Simulation summary

DFT (PBEsol) gives ordered Cd₁.₅Zn₀.₅Ag (#65) a DOS near E_F (about ±0.4 eV) of 0.248 states/eV per atom.

hybrid DFT (HSE06) predicts that CaRuC (#129) has an elastic stiffness coefficient c33 of 71.72 GPa, an elastic stiffness coefficient c44 of 14.93 GPa, a ν (Hill average) of 0.234, a polycrystalline longitudinal sound velocity of 5.242 km/s, a polycrystalline transverse sound velocity of 3.087 km/s and a Debye temperature from elastic constants of 380.8 K.